First-principles data

r2SCAN+U run on K16CoMo7O32 (Pm) finished: mass density = 3.02 g/cm3, E_compound − E_competing phases = 37 meV/atom
r2SCAN run on alluaudite-like Na3In2(PO4)3 finished: mass density = 4.04 g/cm3, E_compound − E_competing phases = -20 meV/atom, cohesion energy = 4.97 eV atom⁻¹ [observed: density = 4.048 g/cm³ (monoclinic, X-ray density)]
r2SCAN run on Zn2Al3Sb3Te2 (C2) finished: mass density = 4.74 g/cm3, E_compound − E_competing phases = 28 meV/atom, cohesion energy = 2.95 eV atom⁻¹
r2SCAN run on Y2NiRhSi2 (Pmc2_1) finished: mass density = 6.24 g/cm3, E_compound − E_competing phases = 33 meV/atom, cohesion energy = 5.56 eV atom⁻¹, N(E_F) = 0.55 per eV per atom
r2SCAN+rVV10 run on HfRe2N6 (C2/m) finished: mass density = 8.35 g/cm3, E_compound − E_competing phases = 206 meV/atom, cohesion energy = 6.04 eV atom⁻¹
r2SCAN+rVV10 run on Ca4SbSe3 (Immm) finished: mass density = 3.94 g/cm3, E_compound − E_competing phases = 100 meV/atom, cohesion energy = 4.39 eV atom⁻¹
r2SCAN run on Ti4GaGe3Sb3Te (Pm) finished: mass density = 7.03 g/cm3, E_compound − E_competing phases = 108 meV/atom, cohesion energy = 4.02 eV atom⁻¹, N(E_F) = 0.54 per eV per atom
r2SCAN run on Sr2ZnO2Se (R3m) finished: mass density = 4.96 g/cm3, E_compound − E_competing phases = 82 meV/atom, cohesion energy = 4.47 eV atom⁻¹
r2SCAN+rVV10 run on HgAl2SiSe4S2 (P-4) finished: mass density = 4.54 g/cm3, E_compound − E_competing phases = 84 meV/atom, cohesion energy = 3.71 eV atom⁻¹
r2SCAN+rVV10 run on Pb8Tb18WI18 (Cm), without spin polarization finished: mass density = 7.42 g/cm3, N(E_F) = 0.264 per eV per atom
r2SCAN+U run on Sr16Cr7SnW8O48 (R3) finished: mass density = 6.93 g/cm3, E_compound − E_competing phases = 53 meV/atom
r2SCAN run on Fe10Al (I4/mmm) finished: mass density = 7.42 g/cm3, E_compound − E_competing phases = 29 meV/atom, cohesion energy = 4.61 eV atom⁻¹, N(E_F) = 0.58 per eV per atom